We ran GGA-PBEsol on ordered In0.125Ga0.125Al0.75Sb (Cm) and found that its hole conductivity effective mass (directional harmonic mean) is 0.149 m₀ and its mixing enthalpy with respect to P3m1 InAl3Sb4 and P3m1 GaAl3Sb4 is -0.504 meV/atom. When Cu4ScInAl2Se8 (Amm2) is calculated with GGA-PBEsol, the hole conductivity effective mass (directional harmonic mean) is 0.231 m₀ and the mixing enthalpy with respect to I-42m Cu2ScAlSe4 and I-42m Cu2InAlSe4 is 0.461 meV/atom. When SrGaF5 (C2/c) is calculated with r²SCAN (remark: doubtful), the hole conductivity effective mass (directional harmonic mean) is 7.139 m₀. When ordered InTe0.5Se0.5 (P-3m1) is calculated with r2SCAN+rVV10, the hole conductivity effective mass (directional harmonic mean) is 0.196 m₀. We ran r2SCAN+D3(BJ) on Te2Se (P6_3mc) (remark: doubtful) and found that its hole conductivity effective mass (directional harmonic mean) is 0.288 m₀. We ran GGA-PBEsol on LiAg3Cl4 (I-42m) and found that its hole conductivity effective mass (directional harmonic mean) is 1.165 m₀, its arithmetic mean of the Voigt and Reuss shear moduli is 3.30 GPa, its aggregate Young's modulus Y (VRH) is 9.59 GPa, its c11 is 35.69 GPa and its c12 is 32.17 GPa. We ran TM on Ta2VO6 (C2/m) (remark: doubtful) and found that its hole conductivity effective mass (directional harmonic mean) is 6.427 m₀. When Ag2SiS3 (Cmc21) is calculated with GGA-PBEsol, the hole conductivity effective mass (directional harmonic mean) is 0.747 m₀, the arithmetic mean of the Voigt and Reuss shear moduli is 17.54 GPa, the aggregate Young's modulus Y (VRH) is 48.25 GPa, the ν_VRH is 0.375 and the polycrystalline longitudinal sound velocity is 4.377 km s⁻¹. When ordered Mg0.5Zn1.5GaPN4 (P1) is calculated with GGA-PBEsol, the hole conductivity effective mass (directional harmonic mean) is 1.029 m₀, the arithmetic mean of the Voigt and Reuss shear moduli is 97.75 GPa, the aggregate Young's modulus Y (VRH) is 249.5 GPa, the highest Γ-point phonon frequency of the simulation cell is 915.1 cm^-1, the mixing enthalpy with respect to Pmn21 Mg2GaPN4 and Pmn21 Zn2GaPN4 is -2.249 meV/atom and the ν_VRH is 0.276. When ordered Sr2PCl0.5Br0.5 (P2/m) is calculated with v2-sregTM (remark: doubtful), the hole conductivity effective mass (directional harmonic mean) is 0.945 m₀. We ran HSE06 on FeAsSe (P21/c) and found that its hole conductivity effective mass (directional harmonic mean) is 0.820 m₀. When a nanosheet of MoTe2 (P-6m2) (1 layer) is calculated with TASK, the hole conductivity effective mass (directional harmonic mean) is 0.592 m₀. We ran r2SCAN+D3(BJ) on a nanosheet of H3CdSI3 (P1) (1 layer) and found that its hole conductivity effective mass (directional harmonic mean) is 1.180 m₀. We ran r2SCAN+D3(BJ) on Ga2Si2O7 (P2_1/c) (remark: doubtful) and found that its hole conductivity effective mass (directional harmonic mean) is 4.794 m₀. We ran r2SCAN+rVV10 on HfNiGe (F-43m) and found that its hole conductivity effective mass (directional harmonic mean) is 0.484 m₀. When ordered Ba0.25Sr0.25Ca0.5Zr0.5Ti0.5O3 (R3m) is calculated with LAK, the hole conductivity effective mass (directional harmonic mean) is 1.440 m₀.